Calculated properties

[HSE06-D3(BJ) on r2SCAN+rVV10 geometries] a bilayer of HfSSe (Se-Hf-S from the bottom) on GaSe in AbbA AbC stacking, sites lettered from the bottom, anions in capitals, strained to a common lattice (remark: not checked against measurements; sensitive to the layer spacing, which this method didn't relax): relative energy (AbbA BcA stacking taken as zero) = 114.01 meV per unit cell
[r2SCAN+rVV10] bilayer of ZrSSe (Se-Zr-S from the bottom) on GaSe with its upper layer shifted 5/12 of the cell's long diagonal from AbbA AbC stacking, planes lettered upward from the bottom, anions in caps, common lattice by strain, AbbA BcA registry at 1/3 (remark: not checked against measurements): relative energy (AbbA BcA stacking taken as zero) = 9.68 meV per unit cell, d_int (distance between the layers' facing atomic planes) = 3.261 Å, change in electrostatic potential from the bottom vacuum to the top vacuum = -21.0 mV
[HSE06-D3(BJ) on r2SCAN+rVV10 geometries] parallel bilayer of CdCl2 on GaSe in AbbA AbC stacking, atomic planes listed from the bottom, A/B/C for anions, layers strained to share one in-plane unit cell (remark: not checked against measurements; sensitive to the layer spacing, which this method didn't relax): relative energy (AbbA BcA stacking taken as zero) = 79.96 meV per unit cell